DFT results

Cd$_{3}$HgS$_{2}$Te$_{2}$ (space group P3m1, #156) was studied in Stillinger-Weber (force field), where its volume equals 29.1 Å³ per atom.

Al$_{3}$CoNi (space group Imm2, #44) was studied in MACE-MPA-0 (machine-learned potential), where its volume equals 13.2 Å³ per atom.